First-principles data

compound	symmetry	theory	formation energy from the elements [eV/atom]
orthorhombic RbCdHfF$_7$	Cmcm	r2SCAN	-3.45
triclinic Ba$_5$Nb$_2$O$_{10}$	P1	r2SCAN	-3.04
tetragonal Lu$_2$HfO$_4$I$_2$	I4/mmm	r2SCAN+D4	-3.18
triclinic Li$_4$Re$_4$O$_7$SeF$_{16}$	P1	r2SCAN+rVV10	-2.38
TcAlGe	Fdd2	r2SCAN	-0.44
TiNiAl5	P4/mmm	r2SCAN	-0.45
X2-Sc$_2$SiO$_5$	C2/c	r2SCAN	-3.56
Ta$_2$GaC MAX phase	-	r2SCAN	-0.58
tetragonal TmAgS$_2$	I4$_1$md	r2SCAN	-1.55
orthorhombic LuGaGeO$_5$	Pbam	r2SCAN	-2.57
YRhIrSi2	P4/nmm	r2SCAN	-1.18
tetragonal Th$_3$Ni$_2$B$_2$C$_3$	I4/mmm	r2SCAN	-0.54